Simulation summary

LDA predicts that P on the Si site (site 1 of 3) in GeSi9 [I-4] (1 of 27 replaced) (remark: doubtful: it includes the strain energy of another functional's geometry) has a substitution energy of 0.12 eV. MACE-MPA-0 (machine-learned potential) gives Si on the Ga site (site 2 of 2) in Ga3Al2As5 [Cm] (1 of 9 replaced) a substitution energy of 0.78 eV. PBE gives Pb on a lattice site in In [Im-3m] (1 of 32 replaced) (remark: doubtful: the k-mesh, or the interpolation on it, may be too coarse) a substitution energy of 0.07 eV. PBE predicts that Nb on the Ti site in HfTiO4 [I-4m2] (1 of 5 replaced) (remark: doubtful: it includes the strain energy of another functional's geometry) has a substitution energy of 1.46 eV. PBEsol predicts that F on the O site (site 3 of 4) in Mg3ZnO4 [Pmm2] (1 of 16 replaced) has a substitution energy of 0.83 eV. MACE-MPA-0 (machine-learned potential) predicts that Pt substituting for Rh in Rh [Fm-3m] (1 in 27) has a substitution energy of -0.08 eV. PET-OMAD-S (machine-learned potential) predicts that Cl on the Te site (site 3 of 3) in tsumoite (BiTe) (1 of 18 replaced) (remark: doubtful: it includes the strain energy of another functional's geometry) has a substitution energy of -0.47 eV. MACE-MPA-0 (machine-learned potential) predicts that vanadium on the Mo site (next to 6 S) in Mo2S3Se [R3m] (1 of 8 replaced) (remark: doubtful: it includes the strain energy of another functional's geometry) has a substitution energy of 0.37 eV. r2SCAN gives Pb substituting for In in Y2Sc2InN5 [R3m] (1 in 4) (remark: doubtful) a substitution energy of 2.50 eV. rev-vdW-DF2 gives Bi on the Si site in Hf2CSi [Pmn21] (1 of 8 replaced) (remark: doubtful: it includes the strain energy of another functional's geometry) a substitution energy of 1.05 eV. PBEsol predicts that Si substituting for P in Al2NP [P3m1] (1 in 9) has a substitution energy of 2.23 eV. SevenNet-l3i5 (machine-learned potential) predicts that Zn on the In site in ScInSi2O7 [C2] (1 of 4 replaced) has a substitution energy of 1.74 eV. PBE gives Mn on the Ti site in rock-salt TiN (1 of 16 replaced) (remark: doubtful: a missing or small moment may come from starting with too little spin, or none) a substitution energy of 3.73 eV. PBE gives Pb on the Al site (site 2 of 2) in InGaAl2O6 [R3] (1 of 8 replaced) (remark: doubtful: it includes the strain energy of another functional's geometry) a substitution energy of 6.61 eV. PET-OMAD-S+D3(BJ) (machine-learned potential) predicts that In substituting for Ge (4-fold site) in Ge2Si7C3 [Cm] (1 in 6) has a substitution energy of 1.24 eV. PET-OMat-S (machine-learned potential) predicts that Sn on the Ga site in GaAlNP [P3m1] (1 of 9 replaced) has a substitution energy of 1.64 eV.